DFT results

With PBE0-D3(BJ), we obtain for the gas-phase reaction MoCp(allyl)(CO)2 → MoCp(CO)2 + allyl a shortest Mo-C distance to the leaving ligand in the reactant of 2.205 Å, a longest Mo-C distance to the leaving ligand in the reactant of 2.316 Å, a total Wiberg-Mayer bond order to the leaving ligand of 1.35, a Bader charge on the leaving ligand in the reactant of -0.29 e and an electronic dissociation energy to unrelaxed fragments of 394 kJ/mol.